First-principles data

With PBEsol on r2SCAN+rVV10 geometries, we obtain for an unsupported (100) thin film of fluorite-structured CeO2 (Fm-3m) with 6 cation layers (double-sided HF adsorption, 3 per side per 29 Å² cell) (remark: not checked against measurements) a surface energy (mean of both faces, relative to the crystal and free HF at 0 K) of -1.09 J/m2, an energy referenced to bulk c-fluorite (Fm-3m) and free HF at 0 K of -332.8 meV per cation and an energy of adsorption on the initially bare film, per HF (negative when energetically favoured) of -1.670 eV.
Calculations on a (5 9 7)-oriented surface of NiSi2 (CaF₂ structure, non-reconstructed, cut off-axis from (111), complete Si–Ni–Si sandwich atop each terrace, step-edge termination with the third lowest PBEsol energy midway between the Si-rich and Ni-rich limits, fewest neighbors on Ni (4), 1 fewer Si per edge repeat than bulk and terraces account for) with RPBE on rescaled PBEsol geometries (remark: not checked against measurements) yield a surface energy (chemical potentials midway between the pure elements' limits) of 1.03 J/m2.